DFT results

Formula & Symmetry & System & Method & Remark & Result \\
\hline
Pca2₁ Hf$_{0.25}$Zr$_{0.75}$O$_{2}$ with 6.25% Sr on cation sites, compensated by vacancies on 3.12% of O sites & - & zero stress, one Zr$_{23}$Hf$_{7}$Sr$_{2}$O$_{62}$ special quasirandom structure (SQS) & r2SCAN+rVV10 & - & mass density ρ 6.845 g cm⁻³; effective frequency of the polar phonons 295 cm⁻¹ \\
cubic CoSi$_{2}$ & Fm$\bar{3}$m & randomly placed Sn atoms on Si sites, defect-to-lattice-site ratio 2.9:100, corresponding to 4% of the silicon positions & DFT-PBEsol & - & ρ$_{calc}$ 5.33 g cm⁻³; (V − V$_{perfect}$)/V$_{perfect}$ at equal number of lattice sites (uncertainty ≥ 0.5 pp) 2.2 % \\
NiSi & Pnma & randomly placed Pd atoms on Ni sites, 12.0 per 100 lattice sites, or 24% of the Ni sites & DFT-PBEsol & - & ρ$_{calc}$ 6.51 g cm⁻³; (V − V$_{perfect}$)/V$_{perfect}$ at equal number of lattice sites (uncertainty ≥ 0.5 pp) 5.8 % \\
Si,Ce-codoped polar orthorhombic Hf$_{0.5}$Zr$_{0.5}$O$_{2}$ (Pca2₁) with 3.12% Si and 3.12% Ce on the cation sites & - & zero stress, one Hf$_{15}$Zr$_{15}$SiCeO$_{64}$ special quasirandom structure (SQS) & r2SCAN+rVV10 & - & mass density ρ 8.103 g cm⁻³; effective frequency of the polar phonons 305 cm⁻¹ \\
P42/nmc tetragonal Hf$_{0.5}$Zr$_{0.5}$O$_{2}$, Zn on 3.12% of cation sites, compensating O vacancies on 1.56% of O sites & - & ε$_{xx}$ = ε$_{yy}$ = +2% referred to the polar phase's (111) plane, this phase's own lowest-energy orientation, one SQS realization, Zr$_{16}$Hf$_{15}$ZnO$_{63}$ & r2SCAN+rVV10 & the tetragonal cell is distorted, and is tetragonal only on average & mass density ρ 7.999 g cm⁻³; effective frequency of the polar phonons 232 cm⁻¹ \\
tetragonal polymorph of Hf$_{0.5}$Zr$_{0.5}$O$_{2}$ (P42/nmc) with 6.25% of its cation sites taken by Si and 6.25% by Ce & - & zero stress, one Hf$_{14}$Zr$_{14}$Si$_{2}$Ce$_{2}$O$_{64}$ special quasirandom structure (SQS) & r2SCAN+rVV10 & the tetragonal cell is distorted, and is tetragonal only on average & mass density ρ 7.886 g cm⁻³ \\
cubic NiAl & Pm$\bar{3}$m & randomly placed Ge atoms on Al sites, defect-to-lattice-site ratio 25.0:100, corresponding to 50% of the aluminum positions & DFT-PBEsol & - & ρ$_{calc}$ 7.49 g cm⁻³; (V − V$_{perfect}$)/V$_{perfect}$ at equal number of lattice sites (uncertainty ≥ 0.5 pp) 3.0 % \\
solid Fe(C11H23ClGeN2)(CO)4 (C11H23ClGeN2 has SMILES CC(C)[N]1C(C(C)(C)C)=[N+](C(C)C)[Ge-]1[Cl]) & - & molecular crystal, space group Pbca, 8 formula units per primitive cell & rev-vdW-DF2 & - & ρ$_{calc}$ 1.531 g cm⁻³; lattice constant along the shortest cell axis 11.326 Å; intermediate lattice parameter 13.428 Å; largest of the lattice parameters a, b and c 26.206 Å \\
solid Sc(C11H20NO2)3 (C11H20NO2 has SMILES COCCN=C(C)C=C([O-])C(C)(C)C) & - & molecular solid, space group: P$\bar{1}$, formula units per primitive cell: 2, packing: hypothetical, from the Er analog & rev-vdW-DF2 & - & ρ$_{calc}$ 1.212 g cm⁻³ \\
cubic TiN & Fm$\bar{3}$m & randomly placed Mo atoms on Ti sites, defect-to-lattice-site ratio 2.9:100, corresponding to 6% of the titanium positions & DFT-PBEsol & - & ρ$_{calc}$ 5.73 g cm⁻³; (V − V$_{perfect}$)/V$_{perfect}$ at equal number of lattice sites (uncertainty ≥ 0.5 pp) 0.3 % \\
tetragonal CuAl$_{2}$ & I4/mcm & randomly placed P atoms on Al sites, defect-to-lattice-site ratio 11.9:100, corresponding to 18% of the aluminum positions & DFT-PBEsol & many defects may have changed form on relaxing; not fully relaxed & ρ$_{calc}$ 4.58 g cm⁻³; (V − V$_{perfect}$)/V$_{perfect}$ at equal number of lattice sites (uncertainty ≥ 0.5 pp) -0.7 % \\
TiSi2 & Fddd & randomly placed F atoms on Si sites, 2.9 per 100 lattice sites, or 4% of the Si sites & DFT-PBEsol & - & ρ$_{calc}$ 4.14 g cm⁻³; (V − V$_{perfect}$)/V$_{perfect}$ at equal number of lattice sites (uncertainty ≥ 0.5 pp) 0.2 % \\
solid Hf(C17H29)(C7H7) (C17H29 has SMILES CC(C)(C)c1cc(C(C)(C)C)[c-](C(C)(C)C)c1, C7H7 has SMILES C1=CC=C[CH-]C=C1) & - & molecular solid, space group: P21/c, formula units per primitive cell: 4, packing: hypothetical, from the Zr analog & rev-vdW-DF2 & - & ρ$_{calc}$ 1.619 g cm⁻³; lattice parameter (unique axis) 20.873 Å \\
Rh & Fm-3m & randomly placed Ge atoms on Rh sites, 2.9 per 100 lattice sites & DFT-PBEsol & - & ρ$_{calc}$ 12.6 g cm⁻³; (V − V$_{perfect}$)/V$_{perfect}$ at equal number of lattice sites (uncertainty ≥ 0.5 pp) 0.2 % \\
solid Co(tmeda)(C3H9SSi)2 (C3H9SSi has SMILES C[Si](C)(C)[S-]) & - & molecular crystal, space group C2/c, 6 formula units per primitive cell & rev-vdW-DF2 & - & ρ$_{calc}$ 1.242 g cm⁻³; lattice parameter (unique axis) 14.129 Å \\
cubic Ta & Im$\bar{3}$m & randomly placed Rh atoms on Ta sites, 12.0 defects per 100 lattice sites & DFT-PBEsol & - & ρ$_{calc}$ 16.8 g cm⁻³; (V − V$_{perfect}$)/V$_{perfect}$ at equal number of lattice sites (uncertainty ≥ 0.5 pp) -3.3 % \\
cubic Al$_{3}$Sc & Pm$\bar{3}$m & randomly placed In atoms on Al sites, defect-to-lattice-site ratio 5.8:100, corresponding to 8% of the aluminum positions & DFT-PBEsol & - & ρ$_{calc}$ 3.51 g cm⁻³; (V − V$_{perfect}$)/V$_{perfect}$ at equal number of lattice sites (uncertainty ≥ 0.5 pp) 2.1 % \\
solid Sr(diglyme)(C2H12B2N)2 (C2H12B2N has SMILES [BH3-][N+]([BH3-])(C)C) & - & molecular crystal, space group Pnma, 4 formula units per primitive cell, hypothetical packing copied from the Ca analogue & rev-vdW-DF2 & - & ρ$_{calc}$ 1.163 g cm⁻³; lattice constant along the shortest cell axis 10.208 Å; intermediate lattice parameter 11.134 Å; largest of the lattice parameters a, b and c 18.353 Å \\
solid Co(C13H24N2)(CH2SiMe3)2 (C13H24N2 has SMILES Cc1c(C)[n+](C(C)(C)C)[c-]n1C(C)(C)C, CH2SiMe3 has SMILES C[Si](C)(C)[CH2-]) & - & molecular crystal, SG P21/c, 4 f.u./primitive cell & rev-vdW-DF2 & - & ρ$_{calc}$ 1.175 g cm⁻³; lattice parameter (unique axis) 9.509 Å \\
polar orthorhombic (Pca21) HfO2 with Y on 3.12% of the cation sites and V on 3.12% of the cation sites & - & stress-free, one quasi-random Hf30YVO64 cell & r2SCAN+rVV10 & - & mass density ρ 10.165 g cm⁻³; effective frequency of the polar phonons 292 cm⁻¹ \\
solid Rh(C10H16)(C5Me5) (C10H16 has SMILES CC1=C(C)C(C)C(C)=C1C) & - & molecular crystal, space group Pbca, 8 formula units per primitive cell & rev-vdW-DF2 & - & ρ$_{calc}$ 1.363 g cm⁻³; lattice constant along the shortest cell axis 10.516 Å; intermediate lattice parameter 14.864 Å; largest of the lattice parameters a, b and c 23.340 Å \\
solid Yb(hmds)2(tmeda) & - & molecular crystal, SG C2/c, 2 f.u./primitive cell & rev-vdW-DF2 & - & ρ$_{calc}$ 1.406 g cm⁻³; lattice parameter (unique axis) 17.157 Å \\
solid Lu(C13H28N3)3 (C13H28N3 has SMILES CC(C)N=C([N-]C(C)C)N(C(C)C)C(C)C) & - & molecular solid, space group: P21/c, formula units per primitive cell: 4, packing: hypothetical, from the Ce analog & rev-vdW-DF2 & - & ρ$_{calc}$ 1.269 g cm⁻³; lattice parameter (unique axis) 19.649 Å \\
Co2Si & Pnma & randomly placed Co vacancies, 12.0 per 100 lattice sites, or 18% of the Co sites, begun with parallel moments & DFT-PBEsol & a cell changed shape, which a film might not allow & ρ$_{calc}$ 7.12 g cm⁻³; (V − V$_{perfect}$)/V$_{perfect}$ at equal number of lattice sites (uncertainty ≥ 0.5 pp) -5.1 % \\